[SevenNet-0 (machine-learned potential)] Ga5YZn (P4/mmm): single-crystal elastic constant C44 = 7.55 GPa, Poisson's ratio from the Hill-averaged bulk and shear moduli = 0.419, isotropic aggregate VP = 3.286 km/s, vt (polycrystal) = 1.230 km/s, θD from the mean sound velocity = 154.8 K
[MACE-MPA-0 (machine-learned potential)] C2Mo3N2Nb (P-3m1): single-crystal elastic constant C44 = 88.70 GPa, Poisson's ratio from the Hill-averaged bulk and shear moduli = 0.350, isotropic aggregate VP = 7.752 km/s, vt (polycrystal) = 3.720 km/s, θD from the mean sound velocity = 567.9 K
[PET-MAD-S 1.6 (machine-learned potential)] BeCdSSe (R3m): single-crystal elastic constant C44 = 24.71 GPa, Poisson's ratio from the Hill-averaged bulk and shear moduli = 0.316, isotropic aggregate VP = 4.565 km/s, vt (polycrystal) = 2.370 km/s, θD from the mean sound velocity = 286.2 K
[MACE-MPA-0 (machine-learned potential)] CuPtW (P4/nmm): single-crystal elastic constant C44 = 72.58 GPa, Poisson's ratio from the Hill-averaged bulk and shear moduli = 0.333, isotropic aggregate VP = 4.228 km/s, vt (polycrystal) = 2.117 km/s, θD from the mean sound velocity = 288.6 K
[BEEF-vdW] Ag2Ni (I4/mmm): single-crystal elastic constant C44 = 54.52 GPa, Poisson's ratio from the Hill-averaged bulk and shear moduli = 0.355, isotropic aggregate VP = 3.833 km/s, vt (polycrystal) = 1.818 km/s, θD from the mean sound velocity = 242.0 K
[PET-MAD-S 1.6 (machine-learned potential)] Au3FrS2 (P-3m1): single-crystal elastic constant C44 = 6.89 GPa, Poisson's ratio from the Hill-averaged bulk and shear moduli = 0.286, isotropic aggregate VP = 1.549 km/s, vt (polycrystal) = 0.849 km/s, θD from the mean sound velocity = 89.76 K
[PET-OMAD-S (machine-learned potential)] AlMg4Pd (I422): single-crystal elastic constant C44 = 29.35 GPa, Poisson's ratio from the Hill-averaged bulk and shear moduli = 0.339
[MACE-MPA-0 (machine-learned potential)] BaCu2MgSi2 (P-3m1): single-crystal elastic constant C44 = 32.85 GPa, Poisson's ratio from the Hill-averaged bulk and shear moduli = 0.247, isotropic aggregate VP = 4.874 km/s, vt (polycrystal) = 2.825 km/s, θD from the mean sound velocity = 343.2 K